According to r2SCAN+rVV10, the XeF2/TiN(100) adsorption system with a bare substrate (coverage 0.86 per nm², reacted: split into Xe (on Ti) and 2 × F (on Ti), 2 Xe-F bonds opened) has a nonlocal dispersion component of E_ads of -0.25 eV.
At the r2SCAN+rVV10 level, InMe3 adsorbed on bare Rh(111) (coverage 1.01 per nm², reacted: split into InCH3 (on Rh) and 2 × CH3 (on Rh), 2 In-C bonds opened) shows a nonlocal dispersion component of E_ads of -0.73 eV.
At the r2SCAN+rVV10 level, atomic H adsorbed on β-Si3N4(0001) with 6.0 NH2 and 6.0 NH per nm² (coverage 0.67 per nm²) (remark: a self-trapped state could be lower) shows a nonlocal dispersion component of E_ads of -0.11 eV, a ΔZPE of adsorption of 0.32 eV and a highest harmonic wavenumber of the adsorbate of 3015 cm-1.
According to r2SCAN+rVV10, F2 adsorbed on hydroxylated α-Al2O3(0001), with 15.3 bridging OH per nm² (coverage 0.73 per nm², reacted: split into F (on O) and HF (with H from the surface, unbound), 1 F-F bond opened) has a nonlocal dispersion component of E_ads of -0.13 eV.
According to r2SCAN+rVV10, Cl adatom on the bare β-Ga2O3(010) surface (coverage 0.73 per nm²) (remark: the gap nearly closes, so it's sensitive to the cell and method; the surface is metastable, as it has a lower form) has a nonlocal dispersion component of E_ads of -0.12 eV, a ΔZPE of adsorption of 0.04 eV and a highest harmonic wavenumber of the adsorbate of 301 cm-1.
At the r2SCAN+rVV10 level, HBr on clean Pd(111) (coverage 0.95 per nm², reacted: split into Br (on Pd) and H (on Pd), 1 Br-H bond opened) shows a nonlocal dispersion component of E_ads of -0.28 eV.
According to r2SCAN+rVV10, Br2 adsorbate on a clean CoSi2(111) substrate ending in a Si/Co/Si trilayer (coverage 0.91 per nm², reacted: split into 2 × Br (on Co and Si), 1 Br-Br bond opened) has a nonlocal dispersion component of E_ads of -0.34 eV.
At the r2SCAN+rVV10 level, atomic Cl adsorbed on Si(111), with one OH on each top Si atom (coverage 0.87 per nm²) (remark: a self-trapped state could be lower; the gap nearly closes, so it's sensitive to the cell and method; an idealized termination) shows a nonlocal dispersion component of E_ads of -0.12 eV, a ΔZPE of adsorption of 0.03 eV and a highest harmonic wavenumber of the adsorbate of 164 cm-1.